## Cr2ZrTaO8 (#65)
r2SCAN+U results
enthalpy of formation: -2.85 eV per atom

## K2BaThSe4 (#10)
r2SCAN+rVV10 results
mean Bader charge on potassium atoms: 0.81 e
mean Bader charge on barium atoms: 1.42 e
mean Bader charge on thorium atoms: 2.25 e
mean Bader charge on selenium atoms: -1.32 e

## AuBi2 (#205)
r2SCAN+rVV10 results
density of states at the Fermi level: 0.47 per eV per atom

## RbK2Ni2F7 (#139)
r2SCAN+U results
energy separation to the next valence band of the same spin: 0.00 eV

## Y5Pd2Te2 (#64)
r2SCAN+rVV10 results
color coordinate L*: 65
color coordinate a*: 15
CIELAB yellow-blue coordinate b*: 3
C*: 16

## Mn2PtAl (#119)
r2SCAN results
reflectance at a wavelength of 450 nm: 48 %
reflectance at a wavelength of 550 nm: 55 %
reflectance at a wavelength of 633 nm: 55 %
reflectance at a wavelength of 650 nm: 54 %

## LaWB4 (Pbam)
r2SCAN results
La 5d PDOS per atom integrated over occupied states: 2.1
occupied La 5d band centre relative to the VBM: -3.51 eV
La 4f PDOS per atom integrated over occupied states: 0.2
occupied La 4f band centre relative to the VBM: -2.08 eV
W 5d PDOS per atom integrated over occupied states: 4.7
occupied W 5d band centre relative to the VBM: -2.89 eV

## BaTiO3 (P21/m)
r2SCAN results
Ti NQCC (absolute value): 18.8 MHz
highest ν_NQR(Ti): 3.94 MHz

## MgCuSn (#216)
r2SCAN results
bulk modulus B0: 74 GPa

## Y2CuAu (#11)
r2SCAN results
ρλ figure of merit along the worst transport axis: 20.7 ×10⁻¹⁶ Ω m²

## Ag2US3 (#12)
r2SCAN results
calculated VBM–CBM gap: 0.31 eV

## KBePuSe3 (P21/m)
r2SCAN+rVV10 results
Be NQCC (absolute value): 0.375 MHz
highest ν_NQR(Be): 0.190 MHz